CdInGaO4 (space group R3m), at the lattice parameters of CdInAlO4
functional: DFT (PBEsol)
electron band mass: 0.16 mₑ

PtPdSe2S2 (space group P21/c), +1.6% biaxial strain in the (001) plane
functional: DFT (PBEsol)
remark: doubtful: the k-points may have missed a band edge, or a crossing of bands
electron band mass: 0.76 mₑ

Mg3Zn2S5 (space group I4/mmm), P = 20 GPa
functional: DFT (PBE)
electron band mass: 0.33 mₑ

AuAlCl4 (space group C2/m), P = 4 GPa
functional: GLLB-SC
electron band mass: 0.52 mₑ

cubic Li3Bi
functional: LDA (VWN)
electron band mass: 0.36 mₑ

NaAuCl2 (space group P3m1)
functional: DFT (PBE)
electron band mass: 0.14 mₑ

CsRbPtI6 (space group F-43m)
functional: DFT (PBEsol)
electron band mass: 0.31 mₑ

LiBS2 (space group I-42d)
functional: DFT (PBEsol)
electron band mass: 0.42 mₑ

Sc2InGaSe6 (space group R3), ε_biax = -2% in the (0001) plane
functional: DFT (PBE)
remark: doubtful: the gap is so narrow that the bands may be inverted
electron band mass: 0.48 mₑ

Cu2InAlO4 (space group C2/m), ε_biax = -1% in the (001) plane
functional: AM05
electron band mass: 0.53 mₑ

Mg2GeTiO6 (space group P4/mmm)
functional: DFT (PBEsol)
electron band mass: 0.34 mₑ

ScZnInO4 (space group R3m)
functional: DFT-LDA
electron band mass: 0.33 mₑ

Ga3AlN4 (space group R-3m), ε_biax = +1.5% in the (0001) plane
functional: rVV10
electron band mass: 0.24 mₑ

PbSrHfSnO6 (space group Pmmm)
functional: r2SCAN meta-GGA
electron band mass: 0.53 mₑ

In2GaAl3N6 (space group P3m1), P = 10 GPa
functional: DFT (PBE)
electron band mass: 0.20 mₑ

Al4Sb3As (space group P-43m)
functional: DFT-LDA
electron band mass: 0.17 mₑ